Computed values

spinel Sn3N4 by HSE → κL along a at 300 K (HSE06, BTE) 45.16 W/(m K), lattice contribution to the thermal conductivity along b at 300 K (Boltzmann transport, HSE06 hybrid functional) 45.16 W/(m K), c-axis κl at T = 300 K obtained by solving the BTE at the HSE06 level 45.16 W/(m K), phonon mean free path at which the normalized cumulative κL reaches 0.5 (BTE with HSE06, T = 300 K) 352.7 nm, isotopically pure mean κL at 300 K (HSE06, BTE) 48.12 W/(m K), proportion of heat-carrying phonon scattering due to 4-phonon interactions at 300 K (Peierls-Boltzmann equation, HSE06 hybrid functional) 2.3 %
orthorhombic BaYCuS3 (Cmcm, No. 63) by HSE → κL along a at 300 K (HSE06, BTE) 3.50 W/(m K), lattice contribution to the thermal conductivity along b at 300 K (Boltzmann transport, HSE06 hybrid functional) 1.76 W/(m K), c-axis κl at T = 300 K obtained by solving the BTE at the HSE06 level 1.84 W/(m K), phonon mean free path at which the normalized cumulative κL reaches 0.5 (BTE with HSE06, T = 300 K) 14.4 nm, isotopically pure mean κL at 300 K (HSE06, BTE) 2.38 W/(m K), proportion of heat-carrying phonon scattering due to 4-phonon interactions at 300 K (Peierls-Boltzmann equation, HSE06 hybrid functional) 14.3 %
orthorhombic SrB2O4 (Pbcn, No. 60) by HSE → κL along a at 300 K (HSE06, BTE) 2.31 W/(m K), lattice contribution to the thermal conductivity along b at 300 K (Boltzmann transport, HSE06 hybrid functional) 9.56 W/(m K), c-axis κl at T = 300 K obtained by solving the BTE at the HSE06 level 2.16 W/(m K), phonon mean free path at which the normalized cumulative κL reaches 0.5 (BTE with HSE06, T = 300 K) 7.0 nm, isotopically pure mean κL at 300 K (HSE06, BTE) 4.97 W/(m K), proportion of heat-carrying phonon scattering due to 4-phonon interactions at 300 K (Peierls-Boltzmann equation, HSE06 hybrid functional) 21.2 %
tetragonal Na2CdSnS4 (I-4, No. 82) by HSE → κL along a at 300 K (HSE06, BTE) 2.36 W/(m K), lattice contribution to the thermal conductivity along b at 300 K (Boltzmann transport, HSE06 hybrid functional) 2.36 W/(m K), c-axis κl at T = 300 K obtained by solving the BTE at the HSE06 level 2.53 W/(m K), phonon mean free path at which the normalized cumulative κL reaches 0.5 (BTE with HSE06, T = 300 K) 35.7 nm, isotopically pure mean κL at 300 K (HSE06, BTE) 2.43 W/(m K), proportion of heat-carrying phonon scattering due to 4-phonon interactions at 300 K (Peierls-Boltzmann equation, HSE06 hybrid functional) 15.5 %
rhombohedral HgGa4As4S (R3m, No. 160) by HSE → κL along a at 300 K (HSE06, BTE) 9.13 W/(m K), lattice contribution to the thermal conductivity along b at 300 K (Boltzmann transport, HSE06 hybrid functional) 9.13 W/(m K), c-axis κl at T = 300 K obtained by solving the BTE at the HSE06 level 2.18 W/(m K), phonon mean free path at which the normalized cumulative κL reaches 0.5 (BTE with HSE06, T = 300 K) 30.8 nm, isotopically pure mean κL at 300 K (HSE06, BTE) 6.91 W/(m K), proportion of heat-carrying phonon scattering due to 4-phonon interactions at 300 K (Peierls-Boltzmann equation, HSE06 hybrid functional) 17.1 %
triclinic CuNi2SeO6 (P1, No. 1) by HSE (remark: without scattering by spins) → κL along a at 300 K (HSE06, BTE) 8.43 W/(m K), lattice contribution to the thermal conductivity along b at 300 K (Boltzmann transport, HSE06 hybrid functional) 7.23 W/(m K), c-axis κl at T = 300 K obtained by solving the BTE at the HSE06 level 7.73 W/(m K), isotopically pure mean κL at 300 K (HSE06, BTE) 7.64 W/(m K), maximum directional lattice thermal conductivity κ_lat at T = 300 K (BTE with HSE06 force constants) 8.62 W/(m K)
Mg4CdS5 (R3m) by HSE → κL along a at 300 K (HSE06, BTE) 19.14 W/(m K), lattice contribution to the thermal conductivity along b at 300 K (Boltzmann transport, HSE06 hybrid functional) 19.14 W/(m K), c-axis κl at T = 300 K obtained by solving the BTE at the HSE06 level 5.41 W/(m K), phonon mean free path at which the normalized cumulative κL reaches 0.5 (BTE with HSE06, T = 300 K) 43.2 nm, isotopically pure mean κL at 300 K (HSE06, BTE) 15.25 W/(m K), HSE06 four-phonon scattering fraction for heat-carrying modes at 300 K 11.8 %
Mg2NCl (R-3m) by HSE → κL along a at 300 K (HSE06, BTE) 11.21 W/(m K), lattice contribution to the thermal conductivity along b at 300 K (Boltzmann transport, HSE06 hybrid functional) 11.21 W/(m K), c-axis κl at T = 300 K obtained by solving the BTE at the HSE06 level 4.42 W/(m K), phonon mean free path at which the normalized cumulative κL reaches 0.5 (BTE with HSE06, T = 300 K) 7.8 nm, isotopically pure mean κL at 300 K (HSE06, BTE) 9.28 W/(m K), proportion of heat-carrying phonon scattering due to 4-phonon interactions at 300 K (Peierls-Boltzmann equation, HSE06 hybrid functional) 22.1 %
chalcopyrite BeSiAs2 by HSE → κL along a at 300 K (HSE06, BTE) 137.01 W/(m K), lattice contribution to the thermal conductivity along b at 300 K (Boltzmann transport, HSE06 hybrid functional) 137.01 W/(m K), c-axis κl at T = 300 K obtained by solving the BTE at the HSE06 level 139.94 W/(m K), phonon mean free path at which the normalized cumulative κL reaches 0.5 (BTE with HSE06, T = 300 K) 434.1 nm, isotopically pure mean κL at 300 K (HSE06, BTE) 139.39 W/(m K), proportion of heat-carrying phonon scattering due to 4-phonon interactions at 300 K (Peierls-Boltzmann equation, HSE06 hybrid functional) 14.6 %
rhombohedral ZnSnF6 (R-3, No. 148) by HSE → κL along a at 300 K (HSE06, BTE) 2.86 W/(m K), lattice contribution to the thermal conductivity along b at 300 K (Boltzmann transport, HSE06 hybrid functional) 2.86 W/(m K), c-axis κl at T = 300 K obtained by solving the BTE at the HSE06 level 3.77 W/(m K), phonon mean free path at which the normalized cumulative κL reaches 0.5 (BTE with HSE06, T = 300 K) 8.9 nm, isotopically pure mean κL at 300 K (HSE06, BTE) 3.17 W/(m K), proportion of heat-carrying phonon scattering due to 4-phonon interactions at 300 K (Peierls-Boltzmann equation, HSE06 hybrid functional) 18.4 %
stannite CuZn2GaSe4 by HSE → κL along a at 300 K (HSE06, BTE) 8.12 W/(m K), lattice contribution to the thermal conductivity along b at 300 K (Boltzmann transport, HSE06 hybrid functional) 8.12 W/(m K), c-axis κl at T = 300 K obtained by solving the BTE at the HSE06 level 9.26 W/(m K), phonon mean free path at which the normalized cumulative κL reaches 0.5 (BTE with HSE06, T = 300 K) 133.6 nm, isotopically pure mean κL at 300 K (HSE06, BTE) 8.63 W/(m K), HSE06 four-phonon scattering fraction for heat-carrying modes at 300 K 12.9 %
triclinic Na2Se2O7 (P-1, No. 2) by HSE → κL along a at 300 K (HSE06, BTE) 0.66 W/(m K), lattice contribution to the thermal conductivity along b at 300 K (Boltzmann transport, HSE06 hybrid functional) 0.99 W/(m K), c-axis κl at T = 300 K obtained by solving the BTE at the HSE06 level 0.88 W/(m K), phonon mean free path at which the normalized cumulative κL reaches 0.5 (BTE with HSE06, T = 300 K) 5.5 nm, isotopically pure mean κL at 300 K (HSE06, BTE) 0.85 W/(m K), proportion of heat-carrying phonon scattering due to 4-phonon interactions at 300 K (Peierls-Boltzmann equation, HSE06 hybrid functional) 29.0 %
orthorhombic RbSbTeO6 (Imma, No. 74) by HSE → κL along a at 300 K (HSE06, BTE) 3.78 W/(m K), lattice contribution to the thermal conductivity along b at 300 K (Boltzmann transport, HSE06 hybrid functional) 3.73 W/(m K), c-axis κl at T = 300 K obtained by solving the BTE at the HSE06 level 4.07 W/(m K), phonon mean free path at which the normalized cumulative κL reaches 0.5 (BTE with HSE06, T = 300 K) 10.1 nm, isotopically pure mean κL at 300 K (HSE06, BTE) 3.89 W/(m K), proportion of heat-carrying phonon scattering due to 4-phonon interactions at 300 K (Peierls-Boltzmann equation, HSE06 hybrid functional) 20.8 %
ZnAl2O4 spinel (Fd-3m, No. 227) by HSE → κL along a at 300 K (HSE06, BTE) 29.45 W/(m K), lattice contribution to the thermal conductivity along b at 300 K (Boltzmann transport, HSE06 hybrid functional) 29.45 W/(m K), c-axis κl at T = 300 K obtained by solving the BTE at the HSE06 level 29.45 W/(m K), phonon mean free path at which the normalized cumulative κL reaches 0.5 (BTE with HSE06, T = 300 K) 114.4 nm, isotopically pure mean κL at 300 K (HSE06, BTE) 30.33 W/(m K), proportion of heat-carrying phonon scattering due to 4-phonon interactions at 300 K (Peierls-Boltzmann equation, HSE06 hybrid functional) 2.7 %; vs experiment: thermal conductivity = 27.3 W/(m K) (ceramic, 97.0% dense, xenon flash)
CuAu-ordered GaAlAs2 by HSE → κL along a at 300 K (HSE06, BTE) 44.98 W/(m K), lattice contribution to the thermal conductivity along b at 300 K (Boltzmann transport, HSE06 hybrid functional) 44.98 W/(m K), c-axis κl at T = 300 K obtained by solving the BTE at the HSE06 level 39.25 W/(m K), phonon mean free path at which the normalized cumulative κL reaches 0.5 (BTE with HSE06, T = 300 K) 264.8 nm, isotopically pure mean κL at 300 K (HSE06, BTE) 43.85 W/(m K), proportion of heat-carrying phonon scattering due to 4-phonon interactions at 300 K (Peierls-Boltzmann equation, HSE06 hybrid functional) 10.0 %; vs experiment: Al0.5Ga0.5As (alloy, F-43m): thermal conductivity = 11 W/(m K) (alloy)
monoclinic Sr5CaO6 (C2/m, No. 12) by HSE → κL along a at 300 K (HSE06, BTE) 6.29 W/(m K), lattice contribution to the thermal conductivity along b at 300 K (Boltzmann transport, HSE06 hybrid functional) 5.27 W/(m K), c-axis κl at T = 300 K obtained by solving the BTE at the HSE06 level 6.05 W/(m K), phonon mean free path at which the normalized cumulative κL reaches 0.5 (BTE with HSE06, T = 300 K) 51.4 nm, isotopically pure mean κL at 300 K (HSE06, BTE) 5.77 W/(m K), proportion of heat-carrying phonon scattering due to 4-phonon interactions at 300 K (Peierls-Boltzmann equation, HSE06 hybrid functional) 8.9 %